crystal; space group; case; functional; remark; result
SiHCl3 adsorbed on a free monolayer of MoS2, with one top S in 16 missing; -; coverage 0.72 per nm², intact; r2SCAN+rVV10; -; "net atoms-in-molecules (Bader) charge on the adsorbate -0.01 e; adsorbate-induced shift of the vacuum level -0.23 eV"
r-TiO2 (rutile phase); -; (100) film clamped to the lattice of MoO2, space group C2; r2SCAN+rVV10; not checked against measurements; calculated energy gap 2.50 eV
polar o-phase (Pca21) ZrO2 (101) film with 8 layers of metal ions and vacuum on both sides; -; polar axis c, bare; one-shot HSE06 on r2SCAN+rVV10 orbitals and geometries; "not checked against measurements; includes the effect of the field from its faces' net charge; it may have no barrier to the lower form; only metastable"; "surface excess energy per unit area relative to the parent crystal, averaged over both sides 1.780 J/m^2; relative energy ΔE referenced to monoclinic P21/c bulk 577.4 meV per cation"
monoclinic HfO2; P21/c; In on Hf's site, net spin 2 μB at charge +1 and 1 μB at charge 0; DD-r2SCAN; "the same atoms are lower as another defect; the host itself traps this carrier about as well"; "donor level (+1/0) above Ev 0.85 eV; donor level (+1/0) below Ec 5.73 eV"
α-cristobalite SiO2 cut along the (101) plane and hydroxylated to 4.9 Q³ Si–OH groups per nm²; -; "etch step (*NH)(*O)2SiF + HF(g) + H2O(g) → (*NH)(*O)SiF2 + *OH + H2O(g) (HF breaking the Si-O back bond, with H2O as the proton's relay; NH in place of one of the site's O neighbours), 1.63 nm² cell"; transition-state theory on HSE06-D3(BJ)//r2SCAN+rVV10; "r2SCAN+rVV10 missed its lab check on barriers; the products lie above the transition state"; "log10(k/s⁻¹) for barrier crossing from the adsorbed state at 25 °C -10.2; log10(k/s⁻¹) for barrier crossing from the adsorbed state at 250 °C -0.9; log10(k/s⁻¹) for barrier crossing from the adsorbed state at 600 °C 4.0"
4H-SiC (P63mc) with As on 0.781% of the C sites (3.8×10²⁰ cm⁻³); -; periodic array of neutral dopants, site beside 4 Si (hexagonal), at the undoped r2SCAN lattice, site symmetry 3m, no spin-orbit coupling; TASK on r2SCAN geometries; "not checked against measurements; another form is close in energy, and other methods may prefer it"; "E(lowest split CBM level, doped) − E_CBM(undoped) -0.197 eV; Bloch spectral weight of the lowest-lying level of the split CB edge 27 %; shift with doping of the next-to-lowest level of the split conduction band minimum (CBM) -0.011 eV; unfolding weight of the second CBM sublevel in order of increasing energy 66 %"
amorphous InGaZnO4; -; "Ga atom (bonded to 5 O; 2.54 Å from the defect) at interstitial H (charge +1; as a hydroxyl; nearest metals Zn at 2.5 Å, Ga at 2.5 Å, In at 2.6 Å, Zn at 2.6 Å and In at 2.9 Å)"; LAK on r2SCAN geometries; "such values missed their lab check; a learned potential made the glass; includes a lasting rearrangement of the glass"; C_Q(⁷¹Ga) -17.3 MHz
reaction of HfF4 with HCl to form HfClF3 and HF in the gas phase; -; -; ωB97M-V//ωB97X-D3(BJ); this method missed its lab check on transition metals' reaction enthalpies; "reaction enthalpy ΔHr (298 K) 23.5 kJ/mol; Gibbs free energy of reaction at 100 °C and 1 bar 20.1 kJ/mol; Gibbs free energy of reaction at 200 °C and 1 bar 19.2 kJ/mol; Gibbs free energy of reaction at 300 °C and 1 bar 18.4 kJ/mol; Gibbs free energy of reaction at 400 °C and 1 bar 17.6 kJ/mol"
CH3O adsorbed on the Cu(111) surface; -; -; rev-vdW-DF2; -; "minimum bond length from adsorbed-species oxygen to surface copper 2.02 Å; length of the C–H bond in the adsorbed state 1.10 Å; length of the C–O bond in the adsorbed state 1.43 Å"
hydroxylated α-Al2O3(0001) surface with 15.3 bridging OH groups per nm²; -; band of the O-H stretch of OH bonded to two Al (5 modes per cell) at the reacting site after the step O-H* + HfI4 → O-HfI3* + HI, 1.4 nm² cell; DFT (PBEsol); "not checked against measurements; the product may have lower forms"; out-of-plane IR intensity per cell 190 km/mol
anatase (TiO2); -; La_Ti; r2SCAN meta-GGA; the spin is unsure; "unpaired-spin count for q = +3 2; unpaired-spin count for q = -1 0.0; on-site magnetic moment of La in the +3 charge state, integrated over the PAW sphere -0.01 μ_B"
one Pt atom on a free-standing octahedral (1T) HfSe2 monolayer missing one Se atom from its upper face; -; -; rev-vdW-DF2 on r2SCAN+rVV10 geometries; "not checked against measurements; leaving the opening costs more"; "through-sheet diffusion barrier from above, starting at the landing site 2.04 eV; Ea for penetration of the sheet from below, from the landing site 0.48 eV"
oxygen vacancy with incorporated sulfur near the interface between amorphous HfO2 and the amorphous In2O3 beneath it; -; 0.6 Å into the amorphous In2O3 from interface 1; TASK; "one site in one model; the glass itself may hold the carrier; includes a wider rearrangement of the stack; the same calculation in HSE06 missed its lab check"; +2/0 trap level above the valence band edge of amorphous In2O3 0.90 eV
MeCp* layer on Ir(111); -; 1.61 nm² cell; rev-vdW-DF2; -; "work function of the adsorbate-covered surface at 2.5 per nm² 3.66 eV; mean Bader charge per adsorbate at 2.5 per nm² -0.23 e; work function of the adsorbate-covered surface at 3.1 per nm² 3.69 eV; mean Bader charge per adsorbate at 3.1 per nm² -0.22 e"
Si(100)-(2×1), with one OH and one H on each dimer, and every OH on the same side of the row; -; "O atom (bonded to C and Hf; accepting an H bond from O; one of 4 alike) of intact adsorbed Hf(OMe)4, coverage 0.85 per nm²"; r2SCAN ΔSCF on r2SCAN+rVV10 geometries; its lab check passed, but had no case like this; O 1s core-electron binding energy (CEBE) from the adsorbate-free substrate's vacuum level on a scale anchored to one measured line 535.94 eV
F-doped amorphous In-Zn-O (one F_O, In:Zn = 1:5); -; at an O site originally bonded to Zn at 1.96 Å, Zn at 1.99 Å, Zn at 2.01 Å, Zn at 2.09 Å, Fermi level at the conduction band minimum, against ½F2 and ½O2; DD-PBE0; "a learned potential made the glass; not checked against measurements; one site in one model"; E_form, charge state +1 -0.75 eV
H-covered Ge(110); -; reaction GeCl2(g) + H* → GeHCl2* (insertion in a surface bond) at a surface Ge atom, 1.36 nm² cell; HSE06-D3(BJ)//r2SCAN+rVV10; not checked against measurements; "ΔE‡ (from the adsorbed state) 1.21 eV; apparent barrier referenced to separated reactants 0.47 eV; ΔE‡_rev 1.74 eV"
gaseous BeF2; -; name: beryllium difluoride; ωB97M-V//ωB97X-D3(BJ); the ion is at best metastable; "contribution of beryllium 2s atomic orbitals to the molecular orbital holding the excess electron in the relaxed anion 48 %; fraction of the relaxed anion's excess-electron orbital outside the occupied free-atom shells 44 %; RMS radius of the excess-electron orbital in the relaxed anion 3.0 Å"
N on O's site in amorphous In2O3; -; mean over sites, Fermi level at the conduction band minimum, against ½N2 and ½O2; HSE06 (relaxed in HSE06); "a learned potential made the glass; not checked against measurements, and a related check on crystals missed"; "E_form, charge state +1 4.93 eV; E_form, charge state 0 4.72 eV; E_form, charge state -1 4.35 eV"
MgCu2-type Pt2Sr; -; r2SCAN structure; r2SCAN+SOC; -; resistivity–mean free path product, constant-λ approximation 13.9 ×10⁻¹⁶ Ω m²
clean W(110); -; "reaction HfI4 → HfI3* + I* at a full inhibitor layer of bis(dimethylamino)dimethylsilane (bound by SiMe2(NMe2)2 → SiC4H12N* + C2H6N*; 1.3 per nm²), 1.48 nm² cell"; rev-vdW-DF2//r2SCAN+rVV10; "not checked against measurements; the inhibitors move aside, over an unknown barrier"; final-state energy with products adsorbed, relative to reactants at infinite separation -0.99 eV
the aqueous cleavage of the Si-N bond of Si(OSiH3)2(OH)-NHSiH3 (a cluster model of silicon oxynitride) by HF with H3O⁺; -; 3 further explicit waters, etchant at 1 mol/L, its parts already together, associative path; ωB97M-V/SMD//B3LYP-D4; this method missed its lab check; "electronic energy ΔE of the prereaction complex referenced to the free reactants -52.9 kJ/mol; electronic energy of TS1 (Si–F bond formation and H transfer) relative to the separated reactants -47.0 kJ/mol; electronic energy of INT (adduct) relative to infinitely separated reactants -99.4 kJ/mol; electronic energy of the silicon–nitrogen bond cleavage transition state (TS2) referenced to the infinitely separated reactants -77.7 kJ/mol; relative electronic energy of the product complex (separated reactants set to zero) -127.7 kJ/mol"
single Pb adatom on suspended graphene with a Stone–Wales (55-77) defect; -; -; r2SCAN+rVV10; this method missed its lab check; "binding energy at the most stable site, relative to the free atom (positive = bound) 1.02 eV; saddle-point energy for passing through, measured from the free-atom limit 7.35 eV; most favourable site energy per Pb atom relative to bulk Pb 2.08 eV; energy relative to bulk Pb at the transition state for passing through 10.45 eV; relative energy of the deepest site (zero: adatom on pristine sheet) -0.55 eV; transition-state energy for passing through the sheet, relative to an adatom on the pristine sheet 7.82 eV"
Nb2N; P-31m; ruthenium diffusion via vacancies, on Nb's site, paired with a vacancy of Nb, rich limits set by the pure elements or spontaneous vacancies, ignoring other compounds; PBEsol on r2SCAN geometries; "the same calculation in r2SCAN missed its lab check; a structure wasn't relaxed in its final electronic state; diffusion in real samples may be far faster"; "activation energy of diffusion with equilibrium vacancies, Nb-rich 5.85 eV; activation energy of diffusion with equilibrium vacancies, N-rich 4.25 eV"